Relaxed structures from a DFT study of W on Au's site at the 1/2⟨110⟩ edge dislocation in Au (Fm-3m)

They can include metastable forms and reference structures, such as a clean host or a free molecule. Learned potentials proposed many of the starting structures, and made any amorphous part.

The defect in the dipole's cell (Au743W), relaxed in PBEsol with the first 502 atoms held:
744
Lattice="45.2454 0 0 0.075 28.1256 2.5003 0 0 10.0012" pbc="T T T"
Au 8.725 1.284 0.74
Au 23.876 1.319 0.722
Au 11.742 1.388 0.701
Au 14.77 1.437 0.68
Au 17.816 1.442 0.676
Au 20.855 1.407 0.688
Au 36.059 7.801 0.727
Au 38.954 7.782 0.73
Au 41.85 7.791 0.73
Au 44.748 7.834 0.726
Au 2.397 7.917 0.72
Au 30.279 7.947 0.721
Au 33.164 7.853 0.723
Au 5.265 8.04 0.729
Au 27.429 8.082 0.746
Au 2.692 1.002 0.824
Au 5.706 1.143 0.784
Au 26.898 1.184 0.766
Au 8.085 8.195 0.786
Au 24.631 8.24 0.828
Au 41.935 0.827 0.868
Au 44.934 0.892 0.854
Au 10.857 8.327 0.906
Au 21.872 8.342 0.965
Au 19.122 8.338 1.106
Au 13.607 8.359 1.054
Au 16.362 8.323 1.15
Au 13.216 3.692 1.431
Au 16.287 3.703 1.404
Au 19.368 3.695 1.414
Au 7.133 3.493 1.539
Au 25.469 3.533 1.517
Au 10.166 3.622 1.484
Au 22.427 3.647 1.46
Au 37.453 3.122 1.637
Au 40.42 3.116 1.639
Au 1.121 3.234 1.616
Au 34.482 3.171 1.627
Au 43.388 3.154 1.634
Au 31.498 3.261 1.604
Au 4.117 3.352 1.584
Au 28.494 3.389 1.567
Au 0.866 10.234 1.57
Au 43.256 10.17 1.56
Au 3.706 10.35 1.588
Au 6.524 10.511 1.628
Au 26.188 10.561 1.65
Au 9.333 10.673 1.691
Au 23.378 10.706 1.72
Au 3.58 17.543 1.659
Au 6.395 17.71 1.705
Au 9.23 17.838 1.727
Au 12.082 17.915 1.736
Au 14.941 17.947 1.742
Au 17.8 17.95 1.741
Au 20.657 17.926 1.733
Au 12.148 10.764 1.77
Au 14.959 10.774 1.836
Au 17.758 10.766 1.849
Au 20.563 10.766 1.799
Au 14.734 5.961 2.128
Au 17.836 5.956 2.11
Au 11.62 5.932 2.216
Au 20.948 5.943 2.174
Au 27.104 5.74 2.337
Au 8.536 5.837 2.303
Au 24.056 5.868 2.272
Au 38.944 5.437 2.425
Au 33.065 5.519 2.405
Au 36.009 5.46 2.419
Au 41.877 5.451 2.424
Au 44.818 5.5 2.414
Au 2.53 5.586 2.391
Au 30.101 5.614 2.378
Au 5.511 5.705 2.356
Au 44.653 12.575 2.41
Au 2.242 12.672 2.435
Au 22.379 27.209 2.439
Au 13.37 27.258 2.431
Au 16.373 27.289 2.425
Au 19.377 27.273 2.427
Au 5.064 12.825 2.466
Au 7.881 12.995 2.504
Au 24.837 13.035 2.514
Au 10.707 13.117 2.546
Au 2.024 19.863 2.49
Au 4.35 26.916 2.527
Au 7.366 27.061 2.485
Au 25.385 27.099 2.469
Au 10.372 27.181 2.451
Au 22.01 13.134 2.558
Au 13.537 13.169 2.586
Au 16.361 13.175 2.608
Au 19.182 13.169 2.596
Au 4.832 20.02 2.564
Au 7.691 20.152 2.58
Au 10.581 20.245 2.574
Au 13.479 20.298 2.568
Au 16.376 20.317 2.565
Au 19.271 20.307 2.564
Au 22.166 20.265 2.566
Au 1.331 26.782 2.569
Au 10.233 1.343 3.22
Au 25.387 1.255 3.243
Au 13.253 1.419 3.188
Au 16.292 1.444 3.176
Au 19.338 1.43 3.18
Au 22.366 1.37 3.203
Au 34.611 7.822 3.225
Au 37.507 7.788 3.229
Au 40.402 7.783 3.231
Au 43.299 7.808 3.229
Au 0.952 7.87 3.223
Au 31.719 7.895 3.221
Au 3.836 7.973 3.221
Au 28.848 8.009 3.228
Au 6.682 8.115 3.25
Au 1.189 0.941 3.341
Au 4.198 1.07 3.305
Au 7.216 1.216 3.263
Au 26.023 8.162 3.279
Au 9.475 8.27 3.34
Au 0.808 15.003 3.265
Au 3.63 15.142 3.306
Au 6.448 15.313 3.343
Au 43.435 0.854 3.363
Au 23.248 8.304 3.393
Au 9.273 15.454 3.371
Au 12.109 15.536 3.394
Au 20.619 15.545 3.396
Au 23.454 15.48 3.37
Au 14.947 15.566 3.411
Au 17.783 15.567 3.412
Au 6.047 22.423 3.434
Au 9.021 22.534 3.402
Au 11.973 22.612 3.381
Au 20.78 22.63 3.375
Au 14.911 22.654 3.371
Au 17.844 22.66 3.369
Au 12.233 8.358 3.48
Au 20.498 8.352 3.541
Au 3.036 22.29 3.481
Au 14.983 8.34 3.616
Au 17.743 8.322 3.647
Au 14.748 3.701 3.913
Au 17.829 3.701 3.905
Au 20.9 3.68 3.934
Au 26.984 3.461 4.044
Au 8.648 3.562 4.013
Au 23.95 3.597 3.988
Au 11.689 3.666 3.956
Au 35.969 3.141 4.133
Au 38.937 3.113 4.139
Au 41.903 3.13 4.138
Au 32.992 3.211 4.118
Au 44.876 3.189 4.128
Au 2.616 3.289 4.102
Au 29.999 3.321 4.088
Au 5.622 3.421 4.063
Au 41.827 10.155 4.056
Au 44.685 10.196 4.064
Au 2.288 10.285 4.078
Au 5.117 10.426 4.105
Au 27.593 10.475 4.123
Au 2.176 17.46 4.127
Au 7.929 10.596 4.157
Au 24.784 10.642 4.183
Au 10.74 10.73 4.23
Au 4.986 17.629 4.186
Au 7.81 17.78 4.218
Au 10.655 17.883 4.233
Au 13.511 17.936 4.24
Au 19.228 17.942 4.238
Au 22.084 17.901 4.227
Au 16.371 17.952 4.243
Au 4.433 24.638 4.248
Au 7.445 24.777 4.207
Au 10.434 24.886 4.177
Au 22.317 24.912 4.167
Au 13.409 24.956 4.161
Au 16.376 24.985 4.156
Au 19.343 24.97 4.157
Au 21.971 10.748 4.261
Au 13.555 10.776 4.307
Au 19.159 10.769 4.331
Au 1.404 24.503 4.301
Au 16.359 10.767 4.351
Au 16.286 5.958 4.608
Au 19.389 5.955 4.633
Au 22.508 5.913 4.725
Au 13.179 5.955 4.667
Au 7.017 5.772 4.833
Au 25.588 5.808 4.809
Au 10.07 5.893 4.764
Au 37.477 5.444 4.924
Au 40.41 5.44 4.926
Au 1.049 5.539 4.904
Au 34.539 5.485 4.914
Au 43.346 5.471 4.921
Au 4.016 5.642 4.875
Au 31.586 5.562 4.893
Au 28.608 5.674 4.86
Au 0.826 12.616 4.923
Au 11.871 27.226 4.939
Au 20.878 27.247 4.931
Au 14.871 27.28 4.927
Au 17.875 27.287 4.926
Au 3.654 12.743 4.95
Au 6.472 12.912 4.985
Au 9.293 13.065 5.025
Au 23.424 13.094 5.036
Au 3.421 19.942 5.036
Au 2.84 26.845 5.049
Au 5.859 26.99 5.006
Au 8.871 27.126 4.967
Au 23.88 27.16 4.952
Au 12.122 13.151 5.067
Au 14.95 13.175 5.101
Au 17.771 13.173 5.106
Au 20.595 13.158 5.079
Au 6.256 20.09 5.077
Au 9.134 20.204 5.078
Au 12.03 20.277 5.071
Au 14.928 20.312 5.066
Au 17.823 20.316 5.064
Au 20.719 20.291 5.065
Au 45.068 26.729 5.089
Au 8.725 1.284 5.741
Au 23.876 1.319 5.722
Au 11.742 1.388 5.702
Au 14.77 1.437 5.68
Au 17.816 1.442 5.676
Au 20.855 1.407 5.689
Au 36.059 7.801 5.728
Au 38.954 7.782 5.73
Au 41.85 7.791 5.731
Au 44.748 7.834 5.727
Au 2.397 7.917 5.721
Au 30.279 7.947 5.722
Au 33.164 7.853 5.723
Au 5.265 8.04 5.729
Au 27.429 8.082 5.746
Au 2.692 1.002 5.825
Au 5.706 1.143 5.785
Au 26.898 1.184 5.767
Au 8.085 8.195 5.787
Au 24.631 8.24 5.829
Au 2.22 15.065 5.786
Au 5.039 15.228 5.826
Au 41.935 0.827 5.868
Au 44.934 0.892 5.855
Au 10.857 8.327 5.907
Au 7.859 15.39 5.858
Au 10.69 15.503 5.884
Au 22.037 15.52 5.884
Au 13.528 15.556 5.904
Au 16.365 15.569 5.914
Au 19.2 15.56 5.907
Au 7.538 22.482 5.917
Au 10.499 22.578 5.89
Au 13.443 22.638 5.875
Au 19.311 22.649 5.871
Au 22.252 22.601 5.881
Au 16.378 22.661 5.87
Au 21.872 8.342 5.966
Au 1.511 22.229 6.014
Au 4.548 22.358 5.955
Au 19.122 8.338 6.106
Au 13.607 8.359 6.054
Au 16.362 8.323 6.15
Au 13.216 3.692 6.431
Au 16.287 3.703 6.404
Au 19.368 3.695 6.415
Au 7.133 3.493 6.54
Au 25.469 3.533 6.517
Au 10.166 3.622 6.485
Au 22.427 3.648 6.46
Au 37.453 3.122 6.637
Au 40.42 3.116 6.64
Au 1.121 3.234 6.617
Au 34.482 3.171 6.628
Au 43.388 3.154 6.635
Au 31.498 3.261 6.605
Au 4.117 3.352 6.585
Au 28.494 3.389 6.568
Au 0.866 10.234 6.57
Au 43.256 10.17 6.56
Au 3.706 10.35 6.589
Au 6.524 10.511 6.628
Au 26.188 10.561 6.65
Au 9.333 10.673 6.692
Au 23.378 10.706 6.721
Au 3.58 17.543 6.66
Au 6.395 17.71 6.705
Au 9.23 17.838 6.727
Au 12.082 17.915 6.737
Au 14.941 17.947 6.742
Au 17.8 17.95 6.742
Au 20.657 17.926 6.733
Au 5.942 24.71 6.727
Au 8.942 24.836 6.69
Au 11.923 24.926 6.667
Au 20.829 24.947 6.661
Au 23.809 24.867 6.678
Au 14.893 24.976 6.658
Au 17.859 24.983 6.656
Au 12.148 10.764 6.77
Au 14.959 10.774 6.837
Au 17.758 10.766 6.85
Au 20.563 10.766 6.8
Au 2.92 24.567 6.774
Au 14.734 5.961 7.129
Au 17.836 5.956 7.11
Au 11.62 5.933 7.217
Au 20.948 5.943 7.175
Au 27.104 5.74 7.338
Au 8.536 5.837 7.304
Au 24.056 5.868 7.272
Au 38.944 5.437 7.426
Au 33.065 5.519 7.405
Au 36.009 5.46 7.42
Au 41.877 5.451 7.425
Au 44.818 5.5 7.414
Au 2.53 5.586 7.392
Au 30.101 5.614 7.378
Au 5.511 5.705 7.356
Au 44.653 12.575 7.411
Au 2.242 12.672 7.436
Au 22.379 27.209 7.44
Au 13.37 27.258 7.432
Au 16.373 27.289 7.426
Au 19.377 27.273 7.427
Au 5.064 12.825 7.467
Au 7.881 12.995 7.505
Au 24.837 13.035 7.515
Au 10.707 13.117 7.547
Au 2.024 19.863 7.491
Au 4.35 26.916 7.527
Au 7.366 27.061 7.486
Au 25.385 27.099 7.47
Au 10.372 27.181 7.452
Au 22.01 13.134 7.559
Au 13.537 13.169 7.587
Au 16.361 13.175 7.608
Au 19.182 13.169 7.597
Au 4.832 20.02 7.564
Au 7.691 20.152 7.581
Au 10.581 20.245 7.575
Au 13.479 20.298 7.568
Au 16.376 20.317 7.565
Au 19.271 20.307 7.565
Au 22.166 20.265 7.567
Au 1.331 26.782 7.57
Au 10.233 1.343 8.22
Au 25.387 1.255 8.244
Au 13.253 1.419 8.188
Au 16.292 1.444 8.177
Au 19.338 1.43 8.18
Au 22.366 1.37 8.203
Au 34.611 7.822 8.226
Au 37.507 7.788 8.23
Au 40.402 7.783 8.231
Au 43.299 7.808 8.229
Au 0.952 7.87 8.224
Au 31.719 7.895 8.221
Au 3.836 7.973 8.222
Au 28.848 8.009 8.229
Au 1.189 0.941 8.341
Au 4.198 1.07 8.306
Au 7.216 1.216 8.263
Au 6.682 8.115 8.25
Au 26.023 8.162 8.279
Au 9.475 8.27 8.34
Au 0.808 15.003 8.265
Au 3.63 15.142 8.307
Au 6.448 15.313 8.344
Au 43.435 0.854 8.364
Au 23.248 8.304 8.393
Au 9.273 15.454 8.372
Au 12.109 15.536 8.395
Au 20.619 15.545 8.397
Au 23.454 15.48 8.37
Au 14.947 15.566 8.411
Au 17.783 15.567 8.413
Au 6.047 22.423 8.435
Au 9.021 22.534 8.402
Au 11.973 22.612 8.381
Au 20.78 22.63 8.375
Au 14.911 22.654 8.372
Au 17.844 22.66 8.37
Au 12.233 8.358 8.481
Au 20.498 8.352 8.541
Au 3.036 22.29 8.481
Au 14.983 8.34 8.616
Au 17.743 8.322 8.647
Au 14.749 3.701 8.913
Au 17.829 3.701 8.905
Au 20.9 3.68 8.934
Au 26.984 3.461 9.044
Au 8.648 3.562 9.013
Au 23.95 3.597 8.989
Au 11.689 3.666 8.957
Au 35.969 3.141 9.134
Au 38.937 3.113 9.139
Au 41.903 3.13 9.139
Au 32.992 3.211 9.118
Au 44.876 3.189 9.128
Au 2.616 3.289 9.102
Au 29.999 3.321 9.088
Au 5.622 3.421 9.064
Au 41.827 10.155 9.056
Au 44.685 10.196 9.065
Au 2.288 10.285 9.078
Au 5.117 10.426 9.106
Au 27.593 10.475 9.123
Au 2.176 17.46 9.128
Au 7.928 10.596 9.157
Au 24.784 10.642 9.183
Au 10.74 10.73 9.23
Au 4.986 17.629 9.186
Au 7.81 17.78 9.219
Au 10.655 17.883 9.233
Au 13.511 17.936 9.24
Au 19.228 17.942 9.238
Au 22.084 17.901 9.227
Au 16.371 17.952 9.243
Au 4.433 24.638 9.249
Au 7.445 24.777 9.207
Au 10.434 24.886 9.177
Au 22.317 24.912 9.168
Au 13.409 24.956 9.161
Au 16.376 24.985 9.156
Au 19.343 24.97 9.158
Au 21.971 10.748 9.261
Au 13.555 10.776 9.308
Au 19.159 10.769 9.332
Au 1.404 24.503 9.301
Au 16.359 10.767 9.352
Au 16.286 5.958 9.609
Au 19.389 5.955 9.633
Au 22.508 5.913 9.726
Au 13.179 5.955 9.667
Au 7.017 5.772 9.833
Au 25.588 5.808 9.81
Au 10.07 5.893 9.765
Au 37.477 5.444 9.924
Au 40.41 5.44 9.926
Au 1.049 5.539 9.905
Au 34.539 5.485 9.914
Au 43.346 5.471 9.921
Au 4.016 5.642 9.875
Au 31.586 5.562 9.893
Au 28.608 5.674 9.86
Au 0.826 12.616 9.923
Au 11.871 27.226 9.94
Au 20.878 27.247 9.932
Au 14.871 27.28 9.928
Au 17.875 27.287 9.926
Au 3.654 12.743 9.951
Au 6.472 12.912 9.985
Au 9.293 13.065 10.026
Au 23.424 13.094 10.037
Au 3.421 19.942 10.036
Au 2.84 26.845 10.049
Au 5.859 26.99 10.006
Au 8.871 27.126 9.967
Au 23.88 27.16 9.953
Au 12.122 13.151 10.068
Au 14.95 13.175 10.101
Au 17.771 13.173 10.107
Au 20.595 13.158 10.08
Au 6.256 20.09 10.078
Au 9.134 20.204 10.079
Au 12.03 20.277 10.071
Au 14.928 20.312 10.066
Au 17.823 20.316 10.065
Au 20.719 20.291 10.066
Au 45.068 26.729 10.089
Au 2.22 15.065 10.787
Au 5.039 15.228 10.826
Au 7.859 15.39 10.859
Au 10.69 15.503 10.884
Au 22.037 15.52 10.884
Au 13.528 15.556 10.905
Au 16.365 15.569 10.915
Au 19.2 15.56 10.907
Au 7.538 22.482 10.917
Au 10.499 22.578 10.89
Au 13.443 22.638 10.875
Au 19.311 22.649 10.872
Au 22.252 22.601 10.882
Au 16.378 22.661 10.87
Au 1.511 22.229 11.014
Au 4.548 22.358 10.956
Au 5.941 24.71 11.727
Au 8.942 24.836 11.691
Au 11.923 24.926 11.668
Au 20.829 24.947 11.661
Au 23.809 24.867 11.679
Au 14.893 24.976 11.658
Au 17.859 24.983 11.656
Au 2.92 24.567 11.774
Au 32.931 0.915 0.837
Au 29.918 1.039 0.807
Au 35.928 0.84 0.858
Au 38.931 0.809 0.868
Au 37.537 10.155 1.549
Au 40.397 10.147 1.551
Au 34.683 10.19 1.555
Au 31.835 10.266 1.57
Au 29.002 10.391 1.6
Au 0.772 17.392 1.59
Au 31.952 17.411 1.574
Au 29.155 17.587 1.641
Au 26.342 17.748 1.688
Au 23.507 17.862 1.718
Au 38.998 19.779 2.133
Au 41.753 19.743 2.215
Au 36.239 19.786 2.159
Au 33.513 19.767 2.302
Au 38.977 12.529 2.373
Au 41.814 12.534 2.387
Au 33.309 12.606 2.401
Au 36.141 12.552 2.379
Au 30.477 12.708 2.433
Au 44.504 19.749 2.357
Au 27.657 12.874 2.471
Au 30.735 19.9 2.457
Au 27.923 20.06 2.544
Au 31.429 26.815 2.546
Au 28.404 26.956 2.509
Au 25.057 20.183 2.563
Au 34.45 26.704 2.584
Au 37.477 26.658 2.614
Au 40.526 26.658 2.614
Au 43.56 26.693 2.602
Au 37.574 14.926 3.178
Au 40.395 14.922 3.183
Au 43.223 14.933 3.218
Au 31.924 15.032 3.249
Au 34.751 14.972 3.191
Au 31.426 0.974 3.324
Au 28.412 1.107 3.286
Au 29.103 15.187 3.295
Au 26.283 15.355 3.335
Au 37.427 0.817 3.366
Au 40.432 0.812 3.369
Au 34.428 0.87 3.355
Au 29.7 22.328 3.449
Au 26.7 22.46 3.414
Au 23.729 22.562 3.389
Au 32.771 22.199 3.497
Au 42.1 22.137 3.643
Au 35.926 22.152 3.648
Au 45.217 22.18 3.554
Au 39.009 22.144 3.701
Au 36.193 17.345 3.939
Au 38.996 17.336 3.937
Au 38.967 10.147 4.05
Au 41.796 17.318 3.969
Au 44.609 17.346 4.05
Au 33.378 17.38 4.009
Au 33.258 10.219 4.062
Au 36.109 10.166 4.051
Au 30.416 10.32 4.084
Au 30.565 17.504 4.11
Au 27.755 17.671 4.167
Au 24.929 17.812 4.206
Au 28.316 24.679 4.228
Au 25.306 24.812 4.191
Au 34.393 24.432 4.324
Au 31.351 24.531 4.264
Au 37.463 24.399 4.387
Au 40.546 24.4 4.388
Au 43.605 24.416 4.352
Au 37.613 19.774 4.655
Au 40.37 19.765 4.66
Au 43.127 19.733 4.782
Au 34.872 19.751 4.765
Au 37.559 12.535 4.874
Au 40.394 12.531 4.878
Au 43.234 12.548 4.898
Au 31.892 12.647 4.917
Au 34.725 12.569 4.887
Au 0.636 19.794 4.931
Au 32.124 19.827 4.905
Au 29.067 12.789 4.952
Au 26.248 12.959 4.992
Au 29.338 19.983 5.012
Au 29.922 26.88 5.025
Au 26.894 27.03 4.988
Au 26.492 20.126 5.055
Au 23.614 20.229 5.067
Au 35.956 26.679 5.1
Au 39 26.654 5.115
Au 42.047 26.671 5.114
Au 32.937 26.757 5.066
Au 36.162 14.935 5.681
Au 38.984 14.925 5.677
Au 41.807 14.922 5.698
Au 33.335 14.985 5.72
Au 44.638 14.959 5.742
Au 32.931 0.915 5.842
Au 29.918 1.038 5.809
Au 30.512 15.105 5.775
Au 27.694 15.273 5.815
Au 35.929 0.837 5.861
Au 38.928 0.804 5.868
Au 24.871 15.424 5.854
Au 28.202 22.396 5.932
Au 25.211 22.515 5.899
Au 34.279 22.172 6.032
Au 31.231 22.261 5.973
Au 43.665 22.15 6.097
Au 37.433 22.129 6.198
Au 40.564 22.137 6.174
Au 37.589 17.33 6.433
Au 40.392 17.325 6.443
Au 34.782 17.327 6.459
Au 43.2 17.323 6.507
Au 40.398 10.146 6.551
Au 34.682 10.188 6.558
Au 37.537 10.154 6.55
Au 31.836 10.266 6.573
Au 29.002 10.392 6.6
Au 0.77 17.393 6.59
Au 31.973 17.431 6.565
Au 29.161 17.585 6.639
Au 26.345 17.746 6.69
Au 23.508 17.863 6.717
Au 29.834 24.606 6.745
Au 26.809 24.748 6.707
Au 32.861 24.487 6.802
Au 45.131 24.45 6.828
Au 35.909 24.39 6.858
Au 38.997 24.391 6.883
Au 42.08 24.401 6.876
Au 38.987 19.773 7.147
Au 36.218 19.727 7.242
Au 41.747 19.742 7.21
Au 38.977 12.529 7.374
Au 41.812 12.537 7.387
Au 33.308 12.608 7.403
Au 36.141 12.554 7.38
Au 30.479 12.713 7.435
Au 33.502 19.79 7.373
Au 44.5 19.751 7.36
Au 27.658 12.874 7.471
Au 30.727 19.902 7.469
Au 27.917 20.059 7.538
Au 28.406 26.956 7.505
Au 25.058 20.182 7.565
Au 34.449 26.704 7.591
Au 37.47 26.652 7.607
Au 40.522 26.654 7.615
Au 43.56 26.693 7.604
Au 31.426 26.82 7.55
Au 37.569 14.941 8.178
Au 40.391 14.925 8.183
Au 43.221 14.935 8.219
Au 34.75 14.97 8.204
Au 31.428 0.97 8.325
Au 28.408 1.111 8.289
Au 31.931 15.058 8.252
Au 29.105 15.186 8.295
Au 26.285 15.355 8.336
Au 37.43 0.816 8.367
Au 40.431 0.81 8.367
Au 34.431 0.868 8.353
Au 29.713 22.331 8.449
Au 26.696 22.459 8.411
Au 23.727 22.562 8.39
Au 32.779 22.23 8.531
Au 35.793 22.082 8.63
Au 42.118 22.134 8.643
Au 45.218 22.18 8.555
Au 39.018 22.141 8.67
Au 38.987 17.341 8.933
Au 41.792 17.321 8.971
Au 44.607 17.346 9.048
Au 33.395 17.431 9.026
Au 36.187 17.375 8.965
Au 38.967 10.148 9.05
Au 33.258 10.223 9.063
Au 36.109 10.169 9.051
Au 30.417 10.323 9.084
Au 30.569 17.503 9.107
Au 27.758 17.672 9.168
Au 24.93 17.811 9.205
Au 28.317 24.679 9.223
Au 25.305 24.812 9.192
Au 34.407 24.433 9.344
Au 31.345 24.544 9.275
Au 37.437 24.369 9.354
Au 40.542 24.395 9.382
Au 43.608 24.417 9.355
Au 37.587 19.799 9.661
Au 40.379 19.764 9.66
W 34.862 19.719 9.778
Au 43.133 19.732 9.785
Au 37.558 12.539 9.873
Au 40.395 12.528 9.878
Au 43.234 12.548 9.898
Au 34.725 12.576 9.89
Au 31.893 12.655 9.916
Au 0.643 19.793 9.931
Au 32.135 19.847 9.904
Au 29.066 12.786 9.952
Au 26.248 12.959 9.992
Au 29.323 19.981 10.009
Au 29.912 26.886 10.029
Au 26.893 27.03 9.987
Au 26.484 20.126 10.059
Au 23.607 20.229 10.067
Au 38.992 26.643 10.11
Au 35.972 26.674 10.104
Au 42.042 26.668 10.111
Au 32.941 26.751 10.071
Au 36.163 14.947 10.684
Au 38.988 14.919 10.672
Au 41.809 14.921 10.699
Au 33.338 15.002 10.722
Au 44.638 14.958 10.741
Au 30.509 15.099 10.77
Au 27.692 15.272 10.817
Au 24.87 15.425 10.853
Au 28.192 22.396 10.923
Au 25.212 22.516 10.901
Au 31.207 22.27 10.981
Au 34.351 22.111 11.057
Au 43.66 22.151 11.106
Au 40.559 22.138 11.168
Au 37.5 22.167 11.176
Au 40.4 17.326 11.444
Au 37.617 17.314 11.452
Au 43.204 17.321 11.508
Au 34.797 17.385 11.454
Au 29.829 24.61 11.749
Au 26.809 24.749 11.707
Au 32.881 24.465 11.798
Au 45.131 24.45 11.83
Au 35.922 24.396 11.861
Au 39.006 24.404 11.886
Au 42.078 24.402 11.872
